zinc-blende SiGe [F-43m], interstitial H, an ordered alloy, net spin 1 μB at charge 0 and 0 μB at charge -1
functional: hybrid DFT (HSE06)
remark: one charge is never the lowest (negative U)
E(0/1-) - E<sub>VBM</sub>: 0.18 eV
E<sub>CBM</sub> - E(0/1-): 0.91 eV

breaking of the Hf–O bond in the HfO<sub>2</sub> model compound Hf(OH)<sub>3</sub>-OHf(OH)<sub>3</sub> by the HO<sub>2</sub>⁻ ion (its O–O bond remaining unbroken) under aqueous conditions, with 3 extra explicit water molecules and 1 M etchant, route where the new group first attaches to the metal
functional: PBE0-D3(BJ)/SMD//B3LYP-D4
remark: this method missed its lab check; the metal has fewer neighbors than in many solids, so may react far more easily than its film; the metal may hold too few waters; ωB97M-V's barriers on metals are below measured ones; forms with a further bridge, which can be much lower, were left out
Δ‡G at 25 °C (greatest increase from the reactants or any preceding local minimum): 54.8 kJ mol⁻¹
per-bond log10 TST rate (rate in s⁻¹) for 1 M etchant at T = 25 °C: 3.2

gaseous IO2, name: iodine dioxide
functional: ωB97M-V//ωB97X-D3(BJ)
remark: spin-contaminated
cation relaxation energy (E<sub>relaxed</sub> − E<sub>neutral</sub> geometry): -0.01 eV

Cu-doped Σ7 (321)[-111] symmetric tilt grain boundary in fcc Al, Al substitutional site, 1.8 Å off the boundary plane, 1 solute/1.19 nm²
functional: DFT (r2SCAN)
remark: this method missed its lab check
segregation energy relative to a substitutional site in bulk Al (negative = favorable segregation): -0.21 eV

an interstitial H2 molecule in amorphous In-Ga-Zn oxide (In:Ga:Zn = 2:1:2)
functional: HSE06 (relaxed in HSE06)
remark: a learned potential made the glass; not checked against measurements
SD of min. single-hop barrier over void-adjacent sites (H<sub>2</sub> → metal-bound H + OH, charge 0): 0.04 eV
standard deviation across sites next to voids of the minimum single-jump diffusion barrier of H<sub>2</sub> (q = 0): 0.28 eV

VSi<sub>2</sub> (vanadium disilicide) [P6<sub>2</sub>22], native Si interstitial, non-split, open-site interstitial, lowest E<sub>f</sub> of those found
functional: DFT (r2SCAN)
ΔV<sub>rel</sub>, 162-site supercell: 20.5 Å^3

gaseous CF3SH, name: trifluoromethanethiol
functional: ωB97M-V without VV10//ωB97X-D3(BJ)
remark: not checked against measurements
static isotropic electronic polarizability α<sub>iso</sub>: 5.65 Å^3

aqueous-phase Si–C bond cleavage by H2O in Si(OH)F<sub>2</sub>-CH<sub>2</sub>SiH<sub>3</sub> (SiC or SiCO cluster model), associative route in pure H₂O, 3 explicit waters in addition to the reactants
functional: r2SCAN-D4/SMD//B3LYP-D4
remark: this method missed its lab check
free energy of the pre-reaction complex with respect to the isolated reactants at 25 °C: 7.9 kJ mol⁻¹
Gibbs free energy change for forming the intermediate adduct from the separated reactants at 25 °C: 29.8 kJ mol⁻¹
Gibbs free energy change from the separate reactants to transition state 2 (Si–C bond rupture with 2 H transfers) at 25 °C: 143.6 kJ mol⁻¹
Gibbs free energy of the product complex relative to the separated reactants at 25 °C: -71.7 kJ mol⁻¹

gas-phase dissociative ionization e⁻ + SnH2Me2 → SnH2Me + CH3⁺ + 2 e⁻
functional: B2GP-PLYP-D3(BJ)//ωB97X-D3(BJ)
remark: not checked against measurements
thermochemical onset at 0 K: 12.68 eV

hydroxylated monoclinic HfO2(-111), with 2.3 terminal OH and 2.3 bridging OH per nm², surface O atom (bonded to 2 Hf, and to Hf of the adsorbate; 0.6 Å below the adsorbate-free surface's top heavy atom) beside the adsorbed product of the step O-H* + (O)2Hf(NMe2)2* → (O)3Hf(NMe2)* + HNMe2 (earlier: Hf(NMe2)4 binds at O-H and loses NMe2 as HNMe2, then the grafted group loses NMe2 as HNMe2 to another O-H), coverage 0.76 per nm²
functional: r2SCAN ΔSCF on r2SCAN+rVV10 geometries
remark: its lab check passed, but had no case like this; the product may have lower forms
O 1s XPS peak position on a binding-energy scale zeroed at the adsorbate-free surface's vacuum level and calibrated with one measured line: 535.17 eV
binding energy offset of the oxygen 1s photoemission peak from the substrate's own peak: -0.03 eV
initial-state term of ΔE<sub>B</sub>(O 1s) relative to the substrate line: -0.13 eV
O 1s final-state shift vs. the substrate line: 0.10 eV

gaseous MgFCl, name: chlorofluoromagnesium
functional: ωB97X-D3(BJ)
Hirshfeld atomic charge of Mg: 0.79 e
Hirshfeld atomic charge of F: -0.44 e
Hirshfeld atomic charge of Cl: -0.35 e

a-Al<sub>2</sub>O<sub>3</sub> functionalized with OH at 7.2 groups/nm², C atom (bonded to 3 H and Si; C-Si 1.88 Å) of intact adsorbed SiMe2(NMe2)2, coverage = 0.90/nm2
functional: r2SCAN+rVV10
remark: one small patch, and a learned potential made the glass; the surface is metastable, as it has a lower form
internuclear distance of the carbon-hydrogen bond: 1.09 Å
height above the topmost non-hydrogen atom of the adsorbate-free surface: 2.8 Å